interstitial oxygen in amorphous InGaZnO4, site forming a peroxide in charge state 0, one O bonded to Ga (1.88 Å) and Zn (2.07 Å), the other to two Zn (2.00 and 2.22 Å) by HISS (remark: a learned potential made the glass; not checked against measurements, and a related check on crystals missed; a single hole may be bound too weakly; one site in one model; includes a lasting rearrangement of the glass) => transition level ε(-/2-) measured down from the CBM 2.04 eV, transition level ε(-/2-) measured from the VBM 1.45 eV